DFT results

LDA gives fluorite TiO2 (Fm-3m) an electron band mass of 0.65 m₀. As measured, TiO2 (anatase, I41/amd) has an electron mass of 1 m_e (smallest effective mass, slightly oxygen-deficient).
rSCAN predicts that GaBP<sub>2</sub> (P3m1) has a hole conductivity effective mass (directional harmonic mean) of 0.325 m₀.
PBE gives Mn<sub>6</sub>Rh<sub>2</sub>Zn<sub>5</sub> (I-42m) a net magnetization of 0.00 μ_B/atom.
PBE+U gives Cr<sub>2</sub>Ga<sub>2</sub>GeO<sub>8</sub> (C2/m) a highest spin moment of any atom of 2.920 Bohr magnetons.
r2SCAN gives K2HF (P4/mmm) (+2% biaxial strain in the (110) plane) a low-frequency dielectric constant of 7.2.
PBEsol predicts that Ti<sub>2</sub>Ni (Fd-3m) ([001] axis strained uniaxially by -2.4%) has a theoretical density of 5.963 g cm⁻³, an avg. NN distance r<sub>NN</sub> of 2.491 Å, a d<sub>min</sub>(Ti–first shell) of 2.421 Å, a first-shell Ti bond distance (max.) of 2.996 Å and a mean ε<sub>trans</sub> of 0.956 %.
PBEsol predicts that PdNi (Pm-3m) has a theoretical density of 10.82 g cm⁻³, an avg. NN distance r<sub>NN</sub> of 2.544 Å, an a of 2.938 Å and a minimum distance from Pd to any other atom of 2.544 Å.
SevenNet-0 (machine-learned potential) gives Mn<sub>6</sub>SiSnC<sub>2</sub> (P4/mmm) a lowest zone-centre optic mode frequency (negative when imaginary) of -115.3 cm⁻¹.
r2SCAN predicts that Ti<sub>3</sub>CN<sub>2</sub> (P-3m1) has a density of states N(E) averaged over approximately E<sub>F</sub> ± 0.2 eV of 0.369 states/eV per atom.
HSE06@PBE gives GaPSe<sub>4</sub> (I-4) (ε<sub>biax</sub> = -1.2% in the (001) plane) a calculated smallest direct gap of 2.789 eV.
HSE06 predicts that Mg2CdZn5O8 (Cm) has a calculated band gap of 2.47 eV.
PBEsol predicts that CdBe<sub>3</sub>S<sub>3</sub>Se (P3m1) (remark: without LO-TO splitting) has a top zone-centre optical mode of 633 cm⁻¹.